{"formula": "an extra Au atom in amorphous Cu50Zr50", "case": "relaxed from the largest voids, mean over sites", "xc": "r2SCAN", "remark": "a learned potential made the glass", "magnetic moment on Au at its relaxed site [μ_B]": 0, "dNN of Au at its relaxed site [Å]": 2.61}
{"formula": "Si self-diffusion along the Σ19 (331)[1-10] symmetric tilt grain boundary in diamond-cubic Si", "case": "charge 0", "xc": "HSE06", "remark": "not checked against measurements", "Si self-interstitial Em ∥ [1-10] [eV]": 0.32, "Si self-interstitial Em ∥ [11-6] [eV]": 1.44}
{"formula": "rhodium aluminide (RhAl)", "sg": "Pm-3m, No. 221", "case": "point defect La_{Al}", "xc": "r2SCAN", "net Bader charge of lanthanum [e]": 1.14, "La magnetic moment [μ_B]": 0, "relaxation volume [Å³]": 19.6, "shortest lanthanum-rhodium distance [Å]": 2.73, "shortest lanthanum-aluminum distance [Å]": 3.08}
{"formula": "boron interstitial at the coincident-site interface joining IrAl(110) to the Ta-terminated WC-type TaN(0001) face", "case": "one solute atom per 1.14 nm², matched at 9:16 surface cells, rotated by 5.9°, TaN strained by -0.4% and -4.2%", "xc": "RPBE", "remark": "the same calculation in r2SCAN missed its lab check; an idealized interface, with no sites tried inside the TaN; the conductor would break within itself first", "change in ideal work of separation per segregant atom, Rice-Wang thermodynamic model, segregant on the IrAl fracture surface (negative if embrittling) [eV]": 0.12}
{"formula": "cleavage of the Si-C bond of SiF3-C6H5 by water in aqueous solution, with SiF3-C6H5 as a cluster model of a low-k film as made or after a plasma", "case": "3 further explicit waters, in pure water, associative path", "xc": "r2SCAN-D4/SMD//B3LYP-D4", "remark": "this method missed its lab check; the change with temperature is unreliable", "decadic logarithm of the Eyring–Polanyi rate per bond in s⁻¹ at 80 °C in neat water": -3.1, "decadic logarithm of the Eyring–Polanyi rate per bond in s⁻¹ at 160 °C in neat water": -1.7}
{"formula": "HCO adsorbed on Rh(111) precovered with 1.3 acac per nm²", "case": "1.57 nm² cell, acac: acetylacetonate", "xc": "RPBE//rev-vdW-DF2", "remark": "the same calculation in rev-vdW-DF2 missed its lab check on clean surfaces; an adsorbed state may be short-lived; the clean surface's cell may differ in width", "ΔΔE_ads vs. clean surface (positive = weaker binding) [eV]": 0.01}
{"formula": "tetragonal (P42/nmc) ZrO2 co-doped with 3.12 at.% Ge and 3.12 at.% Ti (cation basis)", "case": "stress-free, one quasi-random Zr30GeTiO64 cell", "xc": "HSE06 on r2SCAN+rVV10 geometries", "remark": "not checked against measurements", "theoretical E_gap (counting any defect levels) [eV]": 5.07}
{"formula": "molybdenum (Mo)", "sg": "Im-3m, No. 229", "case": "ordered alloy with Ta on 1 of 16 Mo sites, neutral Mo15Ta cell of symmetry Pm-3m, in tension along [100], other stresses relaxed", "xc": "r2SCAN", "strain perpendicular to both the pulling direction and [010] at 1% axial extension [%]": -0.2, "strain perpendicular to both the pulling direction and [010] at 2.5% axial extension [%]": -0.6, "strain perpendicular to both the pulling direction and [010] at 5% axial extension [%]": -1.2, "strain perpendicular to both the pulling direction and [010] at 7.5% axial extension [%]": -1.8, "strain perpendicular to both the pulling direction and [010] at 10% axial extension [%]": -2.4, "strain perpendicular to both the pulling direction and [010] at 12.5% axial extension [%]": -3.2}
{"formula": "the aqueous cleavage of the Ge-Si bond of Ge(OH)2-Si on an edge of a ten-atom cage cut from silicon and capped with H, as on a (100) face, with Si elsewhere (a cluster model of SiGe) by HF2⁻", "case": "3 further explicit waters, etchant at 1 mol/L, associative path", "xc": "r2SCAN-D4/SMD//B3LYP-D4", "remark": "this method missed its lab check", "Gibbs free energy of the reactant complex relative to the separated reactants at 25 °C [kJ/mol]": 9.5, "Gibbs free energy change at 25 °C from the separated reactants to transition state 1 (Ge-F bond-forming step) [kJ/mol]": 42.4, "G_rel of the 1st intermediate (adduct, T = 25 °C, referenced to separated reactants) [kJ/mol]": 29.0, "free energy of the second transition state (Ge–Si bond breaking) relative to the isolated reactants at 25 °C [kJ/mol]": 98.9, "Gibbs energy of the 2nd intermediate with respect to the infinitely separated reactants at 25 °C (bond ruptured, new group attached to the centre) [kJ/mol]": 92.0, "ΔG‡ of TS3 (step with 3 H transfers) with respect to the separated reactants at 25 °C [kJ/mol]": 95.0}
{"formula": "a-InGaZnO4 at a low density of 5.24 g/cm³", "case": "In atom (with a share of the trapped electrons; neighbours O at 2.10, 2.25, 2.26 and 2.30 Å; nearest metal In at 2.74 Å; 1.98 Å from the defect) at an O vacancy with one H 3.9 Å away (charge -1; as H on metal; the missing O was bonded to 2 In and 1 Ga; the metals nearest to the vacant site are In at 1.6 Å, In at 2.0 Å, In at 2.9 Å, In at 3.5 Å and Ga at 3.5 Å)", "xc": "r2SCAN", "remark": "such values missed their lab check, which had only other elements; a learned potential made the glass; metals trap two of the electrons, and in HSE06 such forms are almost never as stable as charge +1", "C_Q (e²qQ/h) of ¹¹⁵In [MHz]": -376, "EFG tensor asymmetry": 0.34}
{"formula": "indium(III) phosphide (InP)", "case": "point defect Ir_{In}, in its lowest form at each charge", "xc": "DD-r2SCAN", "remark": "the spin is unsure", "(0/-1) charge transition level above the VBM [eV]": 1.05, "dε(0/-1)/dP, referenced to the VBM [meV/GPa]": 7, "d[EC − ε(0/-1)]/dP [meV/GPa]": 81}
{"formula": "monolayer HfSSe on monolayer SnS2, S-Hf-Se from the bottom, in the stacking halfway between AbC AcB and AbC BaC", "case": "sites lettered from the bottom, anions in capitals, strained to a common lattice", "xc": "HSE06-D3(BJ) on r2SCAN+rVV10 geometries", "remark": "not checked against measurements", "potential step (top vacuum minus bottom vacuum) [mV]": -24.2}
{"formula": "cubic Y2O3", "sg": "Ia-3", "case": "Fe on Y's site, charge +1, spin 2, on the Y site with 6 O at a mean 2.28 Å, about Ci symmetry, nucleus: O with 1 Fe at 1.94 Å and 3 Y at 2.37 to 2.43 Å, 1.94 Å from the atom with the most spin, mean of 2 alike", "xc": "PBEsol on HSE06 geometries", "¹⁷O hyperfine coupling (Axx + Ayy + Azz)/3 [MHz]": -3.21, "¹⁷O dipolar hyperfine coupling T (A∥ = a_iso + 2T) [MHz]": 2.74, "electric quadrupole interaction constant eQV_zz/h of O-17 [MHz]": -4.38, "integrated spin magnetization in the atom's Voronoi volume [electrons]": 0.085}
{"formula": "zinc-blende GaAs", "sg": "F-43m", "case": "As on Ga's site next to Te on As's site, charge 0, spin 1/2, about C3v symmetry, nucleus: As with 4 Ga at 2.44 to 2.45 Å, 5.53 Å from the atom with the most spin, mean of 3 alike", "xc": "PBEsol on HSE06 geometries", "eQV_zz/h at the ⁷⁵As nucleus [MHz]": -10.4, "integrated spin magnetization in the atom's Voronoi volume [electrons]": 0.013}
{"formula": "amorphous In-Ga oxide (In:Ga = 1:1)", "case": "O atom (neighbours In at 2.04 Å (which has 5 O), In at 2.07 Å (5 O), In at 2.10 Å (5 O); 2.58 Å from the defect) at an O vacancy (charge +2; the missing O was bonded to 3 In and 1 Ga; nearest metals In at 2.4 Å, In at 2.5 Å, Ga at 2.7 Å, In at 2.7 Å and Ga at 3.2 Å), 1 eV broadening, energy scale calibrated to ZnO's measured peak", "xc": "r2SCAN with a full core hole", "remark": "such values missed their lab check; a learned potential made the glass; the structure isn't a minimum in HSE06", "E_onset (O K-edge, σ = 0.25 Mb) [eV]": 531.29, "centre of gravity of the oxygen K-edge X-ray absorption spectrum over 528–548 eV [eV]": 538.42, "O K-edge XANES peak energy (peak 1 of 4) [eV]": 533.0, "photon energy of O K-edge absorption peak 2 of 4 [eV]": 535.8, "E_peak (O K-edge absorption, peak 3 of 4) [eV]": 539.2, "O K-edge XANES peak energy (peak 4 of 4) [eV]": 546.8}
{"formula": "ordered In0.5Al0.5P", "sg": "P-4m2, No. 115", "case": "point defect Pt_{Al}", "xc": "HSE06", "ZPL of the conduction-band-to-defect transition (initial charge state 0) [eV]": 1.38, "Franck–Condon shift for electron capture at charge 0 [eV]": 0.21, "avg. phonon energy (e⁻ capture at q = 0) [meV]": 32, "lower limit of the Huang-Rhys parameter for electron capture at q = 0": 6.5, "classical barrier height Eb for radiationless electron capture at defect charge 0 [eV]": 1.60, "emission peak energy for radiative electron capture in charge state 0 [eV]": 1.16}
{"formula": "Ir(111) surface carrying 5.2 adsorbed oxygen atoms per nm², with no termination before adsorption", "case": "removal of one surface atom as IrO2(g), 0.76 nm² cell", "xc": "rev-vdW-DF2//r2SCAN+rVV10", "remark": "not checked against measurements; an upper bound", "energy required for removal at the least strongly held site found, any ligands being taken from the surface [eV]": 6.36}
{"formula": "reaction Ru(chd)(CO)3* → Ru(chd)(CO)2* + CO* on Ru(10-15)", "case": "chd: 1,3-cyclohexadiene", "xc": "harmonic transition-state theory on rev-vdW-DF2", "remark": "this method missed its lab check on barriers; the barrier may be far too high, as the path may not begin at the reactant's lowest pose; it probably has a faster way to split", "log10 of the forward rate constant in s⁻¹ at 200 °C": 7.4, "log10 of the forward rate constant in s⁻¹ at 300 °C": 8.2, "log10 of the forward rate constant in s⁻¹ at 400 °C": 8.7}
{"formula": "clean Ag(111)", "case": "ordered monolayer of the alkyne C14H26 (R-C≡CH → RCC* + ½ H2, R = dodecyl), 3.97 molecules per nm², 2 per cell", "xc": "rev-vdW-DF2", "number of gauche defects in the tails [per cell]": 0, "average number of bonds anchoring the adsorbate to the surface [per molecule]": 3, "mean bond length between adsorbate C and surface Ag [Å]": 2.31}
{"formula": "bare TiN(100)", "case": "surface Ti atom (bonded to 5 N, and to P of the adsorbate; 0.1 Å below the adsorbate-free surface's top heavy atom) beside reacted PCl3 (split into Cl2P (on Ti) and Cl (on Ti)), coverage 0.86 per nm²", "xc": "RPBE ΔSCF on r2SCAN+rVV10 geometries", "remark": "its lab check passed, but had no case like this; its calibration, in a metal, may not carry over; other products may be lower", "Ti 2p3/2 core-level binding energy relative to EF (calibrated against one experimental peak) [eV]": 454.75}
{"formula": "A-lanthana", "case": "Y_{La}-Y_{La} pair, charge 0, atom: O with 2 Y at 2.24 to 2.33 Å and 2 La at 2.35 Å, 2.2 Å from the defect", "xc": "r2SCAN", "ground-state partial charge on oxygen from Bader analysis [e]": -1.39, "Bader charge difference Δq of O (defective minus pristine crystal) [e]": -0.03}
{"formula": "near-interfacial V_O defect with one H atom added, a-La2O3 on a-SiO2", "case": "0.5 Å into the amorphous La2O3 from interface 1", "xc": "HISS", "remark": "one site in one model; the passivant doesn't stay bonded at the defect; a nearby site is lower; a lower state of another sort isn't counted; includes a wider rearrangement of the stack; an unsure charge correction; the same calculation in HSE06 missed its lab check", "+3/+1 CTL referenced to the VBM of amorphous La2O3 [eV]": 2.15}
{"formula": "Si(CH3)3(N(CH3)2) + GeH4 → SiH(CH3)2(N(CH3)2) + GeH3CH3 (gas phase, ligand exchange)", "xc": "transition-state theory with Eckart tunneling on ωB97M-V//ωB97X-D3(BJ)", "remark": "not checked against measurements", "high-pressure-limit log₁₀(reaction efficiency per collision) at 100 °C": -49.8, "high-pressure-limit log₁₀(reaction efficiency per collision) at 200 °C": -40.3, "high-pressure-limit log₁₀(reaction efficiency per collision) at 300 °C": -34.2, "high-pressure-limit log₁₀(reaction efficiency per collision) at 400 °C": -29.8}
{"formula": "iridium monosilicide (IrSi)", "sg": "Pnma, No. 62", "case": "free-standing 0.86 nm diameter [001] nanowire, 26 atoms per repeat, as Ir13Si13", "xc": "PBEsol on rescaled r2SCAN geometries", "remark": "not checked against measurements", "E − E_bulk per atom at 0 K [eV atom⁻¹]": 0.994, "effective surface energy γ_eff at 0 K (excess energy per nominal area) [J/m2]": 2.44}